Calculated properties

ScAlO3 in R3c, (11-20) surface, 5.1 Å film
functional: DFT (PBE)
E_vac − E_CBM: 2.6 eV

trigonal Be2CaAs2 in P-3m1, (11-20) slab, 11.4 Å film
functional: DFT-LDA
E_vac − E_CBM: 3.1 eV

orthorhombic B3P2N in Cmcm, sheet, 2 layers
functional: DFT-LDA
E_vac − E_CBM: 4.5 eV

monoclinic Al4SiO8 in C2/m, (0 0 1) slab, 22.1 Å film
functional: DFT (PBEsol)
E_vac − E_CBM: 4.0 eV

rutile GeO2 in P42/mnm, (100) surface, 9.0 Å film
functional: PBE+D3(BJ)
E_vac − E_CBM: 6.3 eV

CdZnS2 in P3m1, (11-20) surface, 5.9 Å film
functional: DFT (PBEsol)
E_vac − E_CBM: 3.8 eV

trigonal GaIn5N6 in P31m, (10-10) slab, 15.6 Å film
functional: r²SCAN+D3(BJ)
E_vac − E_CBM: 4.8 eV

orthorhombic copper germanium selenide, (1 0 0) slab, 4.0 Å film
functional: PBE+D3(BJ)
E_vac − E_CBM: 4.1 eV

rhombohedral dibismuth tritelluride, sheet, 1 layer
functional: r²SCAN+D3(BJ)
E_vac − E_CBM: 4.3 eV
experiment: Bi2Te3 (R-3m): electron affinity = 5.2 eV

monoclinic hafnium zirconate in P21/m, (0 1 0) slab, 5.4 Å film
functional: DFT (PBE)
E_vac − E_CBM: 2.5 eV

monoclinic GeSi2N4 in P21/m, (0 1 0) slab, 7.4 Å film
functional: DFT (PBEsol)
E_vac − E_CBM: 4.9 eV

monoclinic elemental silicon in C2/m, (1 1 0) slab, 10.2 Å film, hydrogen-capped
functional: DFT-LDA
E_vac − E_CBM: 3.5 eV